Compound  Symmetry  Case  Theory  Electronic permittivity  lab value
chalcopyrite ZnSnP2  I-42d  on the r2SCAN structure  r2SCAN with independent particles and HSE06's gap  9.88  electronic permittivity = 8.08 (chalcopyrite, 300 K)